Computed values

With DFT-PBEsol, we obtain for tetragonal Au1 Pt1 (P4/mmm, No. 123) an alloy formation energy referenced to the Fm-3m phases of platinum and gold of 84.23 meV per atom.